Calculated properties

According to BEEF-vdW, YCu4(001) surface in I4/mmm (6.7 Å slab) (remark: doubtful: it includes the strain energy of another functional's geometry) has a specific surface energy of 1.16 J m-2.
At the hybrid DFT (HSE06) level, a neutral vacant Te site (site 5 of 6) in Zn7SeTe6 in R3m (42-atom supercell, referenced to the pure elements) (remark: doubtful: it includes the strain energy of another functional's geometry) shows a ΔE_f of 3.24 eV.
According to HSE12, Y2Zn2Al(100) surface in P4/mbm (10.4 Å slab) has a workfunction of 2.92 eV.
At the hybrid DFT (HSE06) level, a neutral vacant O site (next to 1 Pb and 2 Ti) in TiPbO4 in I41md (24-atom supercell) shows a theoretical largest energy gap near the Fermi level of 2.114 eV and a theoretical HOMO-LUMO energy gap ΔE_HL of 2.114 eV.
At the hybrid DFT (HSE06) level, a neutral vacant Se site (next to 3 Bi) in a sheet of BiAsSe3 (45-atom supercell, referenced to the pure elements) (remark: doubtful: it includes the strain energy of another functional's geometry) shows a ΔE_f of 1.17 eV.
At the DFT (PBEsol) level, the (11-20) surface of KClF2 in R-3m (6.5 Å film) shows an E_vac − E_VBM of 6.12 eV.
According to BEEF-vdW, ordered Sr0.5Ca2.5Zn2(101) surface in P4/mmm (10.8 Å slab) has a workfunction of 3.23 eV.
According to DFT (PBEsol), the (100) surface of SrAg2GaS4 in I-42m (6.7 Å film) has a specific surface energy of 0.45 J m-2.
At the PET-MAD-S 1.6 (machine-learned potential) level, PdGa3 in Cmcm shows a modulus of rigidity (Hill average) of 21.05 GPa, an E_VRH of 57.85 GPa, a Poisson's ratio from the Hill-averaged bulk and shear moduli of 0.374, a longitudinal sound velocity v_l (polycrystalline) of 3.624 km/s, a speed of sound (shear waves, polycrystal) of 1.626 km/s and a Debye temperature from elastic constants of 214.7 K.
According to DFT (PBEsol), FeCo6NiPd in Cm has a net magnetization of 1.49 μ_B/atom.
At the hybrid DFT (HSE06) level, a neutral vacant Pt site (5-fold site) in Zr2RuPt3Si4 in P-4m2 (30-atom supercell, referenced to the pure elements) (remark: doubtful: it includes the strain energy of another functional's geometry) shows a ΔE_f of 3.70 eV.
At the PET-OMat-S (machine-learned potential) level, P on the S site (4-fold site) in Sc3S4 in P-1 (on 1 of 16 sublattice sites) shows a substitution energy E_sub of 1.53 eV.
At the DFT (r2SCAN) level, a neutral Ir vacancy (12-fold site) in CrIr2 in P-62m (27-atom cell) shows a density of states within about 0.4 eV of the Fermi energy of 0.944 states/eV per atom.
At the r2SCAN+D3(BJ)-ATM level, Ti on the Y site (site 1 of 2) in Y6AsN2S2 in C2/m (on 1 of 24 sublattice sites) shows a density of states within about 0.4 eV of the Fermi energy of 0.392 states/eV per atom.
At the SevenNet-0 (machine-learned potential) level, a neutral vacant O site in KLi6IrO6 in R-3m (28-atom supercell, referenced to the pure elements) shows a ΔE_f of 3.02 eV.
According to DFT (r2SCAN), Sb on the Te site in Cu2ZnSiS2Te2 in C2 (on 1 of 8 sublattice sites) has a substitution energy E_sub of 1.03 eV.